{"formula": "Mg2ZnAsClI2", "sg": "Pm", "xc": "PBEsol", "remark": "doubtful: the cell and its end members may not have kept one structure", "ΔH_mix relative to Zn3AsClI2 (Pm) and Mg3AsClI2 (Pm) [meV/atom]": -27.61}